First-principles data

Zr3SiN2 [P63/mmc], (10-12) surface
functional: DFT (r2SCAN)
work function Φ: 3.56 eV

ScIn2Se4 (scandium indium selenide) [R-3m]
functional: DFT (r2SCAN)
volume per atom: 28.1 Å3/atom

Rh5AgZn6 intermetallic [Immm]
functional: DFT (r2SCAN)
bulk modulus B: 179 GPa

UNi8 intermetallic [I4/mmm]
functional: DFT (r2SCAN)
net magnetic moment μ: 0.00 Bohr magnetons per atom

Cu3Al4 intermetallic [Ia-3d]
functional: DFT (r2SCAN)
net magnetic moment μ: 0.00 Bohr magnetons per atom

Cs2LiCl3 (cesium lithium chloride) [Cmcm]
functional: DFT (r2SCAN)
high-frequency dielectric constant ε∞ (r2SCAN): 2.55

Sr3NdMn2O8 [Amm2]
functional: r²SCAN, for its lowest face
surface energy: 0.85 J/m²
Φ: 2.07 eV

Ag2InAlO4 (silver indium aluminum oxide) [P-3m1]
functional: hybrid DFT (HSE06)
computed minimum direct energy gap: 3.01 eV